Simulation summary

formula, symmetry, theory, result
La₈MgZn₂, No. 12, r²SCAN, La 5d partial density of states at the Fermi level per eV per La atom 0.99; La 4f partial density of states at the Fermi level per eV per La atom 0.11; Zn 3d partial density of states at the Fermi level per eV per Zn atom 0.013
HfTi₂NiPd₃As₄, No. 6, r²SCAN, Hf 5d partial density of states at the Fermi level per eV per Hf atom 0.15; Ti 3d partial density of states at the Fermi level per eV per Ti atom 0.39; Ni 3d partial density of states at the Fermi level per eV per Ni atom 0.17; Pd 4d partial density of states at the Fermi level per eV per Pd atom 0.062; As 4s partial density of states at the Fermi level per eV per As atom 0.004; As 4p partial density of states at the Fermi level per eV per As atom 0.067